[r2SCAN+rVV10] GaN (wurtzite), In content 4.17% of cation sites, no applied stress, one SQS realization with cell contents Ga46In2N48, uniformly poled (one domain) (remark: this method missed its lab check): piezoelectric constant d33 = 2.8 pm/V, piezoelectric constant d31 = -1.5 pm/V, piezoelectric constant d15 = -3.4 pm/V, piezoelectric constant d33,f of a clamped film (along c) = 2.07 pm/V
[r2SCAN+rVV10] MFM capacitor at V = 0 (film: Pca21 Hf0.5Zr0.5O2 (001), both electrodes: TiN (111) with Ti termination), 8 cation planes thick, ordered alloy, rock-salt TiN strained to fit the film, abrupt single-domain model, polarization counted from cubic fluorite, polarized from bottom to top, with one O vacancy between cation planes 7 and 8 from the bottom, on a site that is threefold in the bulk, one per 79 Å², neutral cell (remark: not checked against measurements; the film became distorted at an interface): vacancy formation energy (relative to O2 at 0 K, uncorrected) = 5.88 eV, number of electrons that the defect gives the bottom electrode's own atoms (Bader) = -0.03, number of electrons that the defect gives the top electrode's own atoms (Bader) = -0.14
[RPBE + defect scattering theory] Pd2Al3 in P-3m1, trigonal (remark: not checked against measurements): residual resistivity per at.% of excess Pd (dilute limit, with interstitial Pd as the compensating defect) = 10.5 μΩ cm, residual resistivity per at.% of excess Al (dilute limit, with Al on Pd's site as the compensating defect) = 7.31 μΩ cm
[r2SCAN+rVV10] coherently strained Mo on Au(100), 3-ML overlayer: work function = 4.22 eV, shortest distance from the first layer to substrate Au = 2.86 Å, Bader charge per atom of the first layer = 0.41 e, magnitude of the top layer's Hirshfeld spin moment per atom = 0.00 μB, top layer's d-band centre relative to the Fermi level = -0.02 eV
[r2SCAN+rVV10] hydrogen-terminated germanium (110) with one Ge-H bond per top-layer atom, etch step (*Ge)(*GeH)2GeH + H2O(g) → (*Ge)(*GeH)GeH(OH) + *GeH2 (H2O breaking the Ge-Ge chain bond), simulation cell of 1.36 nm²: change in the cell's outward dipole (at the transition state, from the surface before the step) = 0.00 e Å, Hirshfeld charge of the reacting O atom (at the transition state) = -0.19 e, Hirshfeld charge of the reacting H atom (at the transition state) = 0.03 e, change in the cell's outward dipole (with the products adsorbed, from the surface before the step) = -0.01 e Å
[CCSD(T)//PBE0-D3(BJ)] the gas-phase reaction Ti(NMe2)3(OtBu) → Ti(NMe2)3 + OtBu (remark: not checked against measurements): bond dissociation enthalpy at 298 K = 472.4 kJ/mol
[PBEsol ΔSCF on r2SCAN+rVV10 geometries] O/TiN(111) (1 ML in bulk-continuation N sites, 1/3 of the O present as OH), C atom (in C2H7N, which has no bond to the surface; bonded to 3 H and N; one of 2 alike) of reacted Sn(NMe2)4 (split into C6H20N3Sn (with H2 from the slab, with no bond to the surface) and C2H7N (with H from the slab, with no bond to the surface)), adsorbed at an areal density of 1.08/nm² (remark: its lab check passed, but had no case like this; an idealized termination; other products may be lower; the hole is probably overscreened in this small cell): core-level C 1s binding energy (from the Fermi level, calibrated to one measured line) = 286.07 eV
[CCSD(T)//ωB97X-D3(BJ)] Cl⁻ + LaO⁺ ion-pair channel of gas-phase LaOCl under electron impact (remark: not checked against measurements): thermochemical threshold energy at 0 K = 6.51 eV
[PBEsol at r2SCAN's lattice] m-hafnium oxide, N in an interstitial position complexed with N in an interstitial position, charge +2, at a 3-fold site of O, C1 symmetry, local vibrational mode: the 3rd highest of 4 (remark: its lab check passed, but had no case like this): harmonic wavenumber = 1068 cm-1
[transition-state theory with Eckart tunneling on PBE0-D3(BJ)//ωB97X-D3(BJ)] the gas-phase oxidative addition Rh(CH2CHCH2)(CO)2 + SiH2Cl2 → RhH(CH2CHCH2)(SiHCl2)(CO)2 (remark: the same calculation in ωB97M-V missed its lab check on rates; part of the path wasn't followed, so the barrier may be higher; a lower saddle may exist; overstated, as the saddle lies below the reactants; may be far slower at low pressure): log10 of the rate constant in cm³ molecule⁻¹ s⁻¹ (100 °C, high-pressure limit) = -15.6, log10 of the rate constant in cm³ molecule⁻¹ s⁻¹ (200 °C, high-pressure limit) = -15.6, log10 of the rate constant in cm³ molecule⁻¹ s⁻¹ (300 °C, high-pressure limit) = -15.6, log10 of the rate constant in cm³ molecule⁻¹ s⁻¹ (400 °C, high-pressure limit) = -15.6
[HSE06 on r2SCAN geometries] amorphous InGaZnO4, O atom (bonded to 2 In and 1 Zn; 2.77 Å from the defect) at interstitial H (charge -1; as H on metal; nearest metals Zn at 1.7 Å, Zn at 1.7 Å, In at 2.6 Å, Ga at 3.3 Å and Zn at 3.3 Å) (remark: such values missed their lab check; a learned potential made the glass; usually not the lowest form at this charge): quadrupole coupling C_Q of ¹⁷O = 5.22 MHz
[rev-vdW-DF2] the reaction AlHCl* → AlH* + Cl* on Ni(111): Al-Cl distance in the transition state (breaking bond) = 2.45 Å, magnitude of the transition state's imaginary frequency (rigid slab) = 56 cm-1, net Bader charge on the adsorbate in the transition state = 0.62 e, zero-point correction to the forward barrier = -0.01 eV
[PBEsol on HSE06 geometries] 4H-SiC in P63mc, Zn on Si's site, 4H polytype, charge 0, spin 1, on the hexagonal site of Si, about Cs symmetry, nucleus: C with 4 Si at 1.89 to 1.90 Å, 2.95 Å from the atom with the most spin: isotropic ¹³C hyperfine coupling a = 4.01 MHz, axial ¹³C hyperfine coupling b (A∥ = a + 2b) = 2.52 MHz, net spin on the atom (in its Voronoi cell) = 0.046 electrons
[LAK on r2SCAN geometries] In-Zn-O in the amorphous phase (In:Zn at. ratio 1:3), Zn atom (bonded to 4 O; 3.69 Å from the defect) at interstitial H (charge -1; as a hydroxyl; nearest metals In at 2.3 Å, Zn at 2.4 Å, Zn at 2.6 Å, In at 2.7 Å and Zn at 2.7 Å) (remark: such values missed their lab check; a learned potential made the glass; it may ionize in a larger cell; metals trap two of the electrons, and in HSE06 such forms are almost never as stable as charge +1): quadrupole coupling C_Q of ⁶⁷Zn = 18.4 MHz
[r2SCAN-D4//PBE0-D3(BJ)] gas-phase reaction GaH2(OiPr) → GaH2 + OiPr (remark: not checked against measurements): bond dissociation enthalpy at 298 K = 379.6 kJ/mol
[rev-vdW-DF2] oxygen substituting for sulfur in a free-standing black-phosphorus-like puckered GeS monolayer (remark: a lower bound, as the guest's own compounds aren't counted; not checked against measurements): formation energy when neutral (Ge-rich, with O from O2 gas) = -1.97 eV, formation energy when neutral (S-rich, with O from O2 gas) = -1.51 eV
[B2GP-PLYP-D3(BJ)//ωB97X-D3(BJ)] gas-phase dissociative ionization e⁻ + Li(Me-amd) → Li + Me-amd⁺ (rearranged) + 2 e⁻, Me-amd: N,N'-dimethylacetamidinato (remark: not checked against measurements): thermochemical threshold energy at 0 K = 11.93 eV
[rev-vdW-DF2] coincidence interface of Si-terminated CoSi2(111) with two sheets of graphene, 3:7 surface unit cell match, twist angle 10.9°, graphene strain 0.1% and 0.1% (remark: the same calculation in r2SCAN missed its lab check; an idealized interface): work of adhesion = 0.34 J/m²
[PBEsol on r2SCAN geometries] monoclinic HfO2(010) between TiN(001) electrodes, mean line of the regular Hf atoms 3 to 5.5 Å from the metal in the monoclinic HfO2(010) in a stack (remark: one small model of the interface; the stack has a lower, rebuilt form; the frozen core made Hf's shifts 21% too large in test molecules): standard deviation over atoms of the initial-state Hf 4f shift = 0.33 eV
[r²SCAN] ZnO (P63mc) with Nb on 6.25% of the Zn sites (2.6×10²¹ cm⁻³), periodic array of neutral dopants, at the undoped r2SCAN lattice, no spin-orbit coupling (remark: not checked against measurements; one dopant per cell can't show mixed charge states): number of free electrons per dopant = 1
[DD-PBE0 on HSE06 geometries] diamond cubic silicon in Fd-3m, cubic, Ni substitutional, charge +1, spin 1/2, about C3v symmetry, nucleus: Si with 1 Ni at 2.29 Å and 3 Si at 2.35 to 2.39 Å, 2.29 Å from the atom with the most spin, mean of 3 alike (remark: sensitive to the k-mesh; rough, as it's sensitive to the k-mesh; the isotropic part lacks core polarization): isotropic ²⁹Si hyperfine coupling a = -7.50 MHz, axial ²⁹Si hyperfine coupling b (A∥ = a + 2b) = -3.34 MHz
[RPBE on rescaled r2SCAN geometries] rhodium silicide in P2_13, cubic, free-standing wire, 1.16 nm across and running along [110],, 54 atoms per unit cell, composition Rh27Si27, T = 300 K, transport along the wire axis (remark: not checked against measurements): ballistic conductance (Fermi level shifted by -0.2 eV) = 1.96 G₀, ballistic conductance (Fermi level shifted by -0.1 eV) = 2.34 G₀, ballistic conductance (Fermi level shifted by +0.1 eV) = 2.73 G₀, ballistic conductance (Fermi level shifted by +0.2 eV) = 2.14 G₀
[r2SCAN+rVV10] Al0.67Sc0.33N (wurtzite), Ga content 8.33% of cation sites, (0001) film, -2% epitaxial strain, one Al28Sc16Ga4N48 SQS supercell (remark: not checked against measurements): lattice constant a = 3.201 Å, lattice constant c = 5.138 Å
[harmonic transition-state theory on r2SCAN+rVV10//rev-vdW-DF2] CF3C(O)2CHC(CF3)O(ads) → CHC(CF3)O(ads) + CF3C(O)O(ads) on Ir(211) (remark: the same calculation in rev-vdW-DF2 missed its lab check on barriers): log10 of the forward rate constant in s⁻¹ (200 °C) = 8.4, log10 of the forward rate constant in s⁻¹ (300 °C) = 9.2, log10 of the forward rate constant in s⁻¹ (400 °C) = 9.8, log10 of the backward rate constant in s⁻¹ (300 °C, per site at unit coverages) = -3.7